formula & symmetry & case & functional & remark & result \\
\hline
rhombohedral InGa2AlO6 & R3 & neutral Vac_{In}, cell size N_atoms = 40 & DFT (PBE) & - & net spin moment of the cell 2.999 μB; largest spin moment on one atom 0.423 μB \\
hexagonal trilithium phosphide & P6_3/mmc & Ge_{P}, doped with 5.56% germanium and biaxially strained by +2% in the (0001) plane & HSE06+D3(BJ) & doubtful & net spin moment of the cell 1 μB \\
monoclinic cadmium metastannate (CdSnO3) & C2/m & N_{O} (next to 3 Cd and 1 Sn), with 16.7% nitrogen & DFT-LDA & - & net spin moment of the cell 1 μB; largest spin moment on one atom 0.770 μB \\
SnGe & P3m1 & Mn substituting for Sn, 1 in 18 & LAK & doubtful: the moment doesn't fit the electron count, so bands are partly filled on this k-mesh & net spin moment of the cell 3.74 μB; largest spin moment on one atom 4.001 μB \\
Mg3Zn2O5 & R-3m & neutral Mg vacancy (site 1 of 2), 40-atom cell & DFT (PBEsol) & doubtful: the moment doesn't fit the electron count, so bands are partly filled on this k-mesh & net spin moment of the cell 0.547 μB; largest spin moment on one atom 0.141 μB \\
Ga2NP & P3m1 & neutral Ga vacancy (next to 4 N), 32-atom cell & DFT (PBEsol) & doubtful: the moment doesn't fit the electron count, so bands are partly filled on this k-mesh & net spin moment of the cell 1.493 μB; largest spin moment on one atom 0.231 μB \\
rhombohedral MnNiTi2O6 & R3 & Cr_{Ni}, 1/4 substitution & DFT (PBE) & - & net spin moment of the cell 12 μB; largest spin moment on one atom 4.273 μB \\
zinc blende ZnS & F-43m & Ag substituting for Zn, 25% Ag & PBE0 & doubtful & net spin moment of the cell 0.111 μB; largest spin moment on one atom 0.019 μB \\
monoclinic Mg2GeSiN4 & P2_1 & Ga_{Si}, 1/4 substitution & DFT (PBEsol) & - & net spin moment of the cell 0.940 μB; largest spin moment on one atom 0.138 μB \\
platinum ditelluride (PtTe2) & - & P_{Te} in a sheet, with 7.14% phosphorus & DFT (PBE) & doubtful: the moment doesn't fit the electron count, so bands are partly filled on this k-mesh & net spin moment of the cell 0.500 μB; largest spin moment on one atom 0.065 μB \\
TiWO5 & Cc & Ta substituting for W, 1 in 4 & DFT (PBEsol) & - & net spin moment of the cell 0.995 μB; largest spin moment on one atom 0.187 μB \\
MgZnO2 & P3m1 & neutral Zn vacancy (site 3 of 3), 48-atom cell & AM05 & doubtful: the moment doesn't fit the electron count, so bands are partly filled on this k-mesh & net spin moment of the cell 1.857 μB; largest spin moment on one atom 0.226 μB \\
xenotime-type scandium(III) phosphate & - & Ge_{P}, 1/6 substitution & r2SCAN meta-GGA & doubtful: the moment doesn't fit the electron count, so bands are partly filled on this k-mesh & net spin moment of the cell 0.792 μB; largest spin moment on one atom 0.084 μB \\
YSeH & P-6m2 & N substituting for Se, 1 in 8 & r2SCAN+rVV10 & doubtful: the moment doesn't fit the electron count, so bands are partly filled on this k-mesh & net spin moment of the cell 0.778 μB; largest spin moment on one atom 0.470 μB \\
trigonal PbSn2C3 & P3m1 & In_{Sn} (site 2 of 2), 1/8 substitution & WC & doubtful & net spin moment of the cell 0.201 μB; largest spin moment on one atom 0.023 μB \\
tetragonal SnGeS4 & I4_1/a & Sb_{Ge}, 1/10 substitution & revPBE+D3(BJ) & doubtful & net spin moment of the cell 0.915 μB \\
tetragonal perovskite lead(II) titanate & - & N_{O} (next to 2 Ti), 1/18 substitution & DFT (PBEsol) & doubtful: the moment doesn't fit the electron count, so bands are partly filled on this k-mesh & net spin moment of the cell 0.577 μB; largest spin moment on one atom 0.118 μB \\
Ba3CaF4Cl4 & I4mm & neutral Cl vacancy (13-fold site), 24-atom cell & DFT (PBE) & - & net spin moment of the cell 1 μB; largest spin moment on one atom 0.020 μB \\
zinc-blende aluminum monophosphide & - & neutral Vac_{P}, cell size N_atoms = 54 & r2SCAN meta-GGA & doubtful: the moment doesn't fit the electron count, so bands are partly filled on this k-mesh & net spin moment of the cell 0.750 μB; largest spin moment on one atom 0.040 μB \\
vacancy-ordered double perovskite cesium hexabromostannate(IV) & - & neutral Vac_{Sn}, cell size N_atoms = 36 & DFT (PBEsol) & doubtful: the run may have ended in a false, metastable or unconverged electronic or spin state & net spin moment of the cell 4.002 μB; largest spin moment on one atom 0.589 μB \\
1:2 ordered perovskite barium magnesium niobium oxide & - & neutral Vac_{O} (next to 1 Mg and 1 Nb), cell size N_atoms = 30 & DFT (PBEsol) & doubtful: the moment doesn't fit the electron count, so bands are partly filled on this k-mesh & net spin moment of the cell 0.861 μB; largest spin moment on one atom 0.236 μB \\
trigonal AlGaN2 & P3m1 & Ti_{Al} (site 3 of 3), with 16.7% titanium & DFT (PBEsol) & doubtful: the moment doesn't fit the electron count, so bands are partly filled on this k-mesh & net spin moment of the cell 0.531 μB; largest spin moment on one atom 0.258 μB \\
PtS2 & P-3m1 & P substituting for S, under -0.8% of biaxial strain in the (0001) plane, 1 in 18 & PBE+D3(BJ) & doubtful & net spin moment of the cell 0.443 μB; largest spin moment on one atom 0.065 μB \\
PbCaTi2O6 & Pmm2 & neutral O vacancy (site 4 of 4), 30-atom cell & DFT (PBE) & doubtful & net spin moment of the cell 0.202 μB; largest spin moment on one atom 0.117 μB \\
rhombohedral LaGaSc2O6 & R3 & neutral Vac_{Sc} (site 2 of 2), cell size N_atoms = 40 & DFT (PBE) & - & net spin moment of the cell 3 μB; largest spin moment on one atom 0.303 μB \\
orthorhombic In3AlNP3 & Amm2 & neutral Vac_{In} (next to 1 N), cell size N_atoms = 32 & AM05 & - & net spin moment of the cell 1.009 μB; largest spin moment on one atom 0.328 μB \\
trigonal Al2PAs & P3m1 & neutral Vac_{Al} (next to 1 As and 3 P), cell size N_atoms = 36 & DFT (PBE) & doubtful: the moment doesn't fit the electron count, so bands are partly filled on this k-mesh & net spin moment of the cell 1.358 μB; largest spin moment on one atom 0.134 μB \\
monoclinic GeSi2O6 & C2 & N_{O} (site 3 of 3), with 4.17% nitrogen & r2SCAN+D3(BJ) & - & net spin moment of the cell 1 μB; largest spin moment on one atom 0.577 μB \\
tetragonal Al2PSb & P-4m2 & neutral Al_{Sb}, cell size N_atoms = 32 & DFT-LDA & doubtful: the moment doesn't fit the electron count, so bands are partly filled on this k-mesh & net spin moment of the cell 1.297 μB; largest spin moment on one atom 0.356 μB \\
tetragonal HfCoNiSi2 & I-4m2 & Ga_{Si}, 1/10 substitution & r2SCAN+rVV10 & doubtful & net spin moment of the cell 5.682 μB \\
monoclinic Mg3MnO4 & C2/m & neutral Vac_{O} (next to 5 Mg and 1 Mn), cell size N_atoms = 32 & r2SCAN+rVV10 & - & net spin moment of the cell 0.000 μB; largest spin moment on one atom 4.158 μB \\
cubic Sc2MgO4 & Fd-3m & neutral Vac_{Mg}, cell size N_atoms = 28 & DFT (PBEsol) & - & net spin moment of the cell 2 μB; largest spin moment on one atom 0.321 μB \\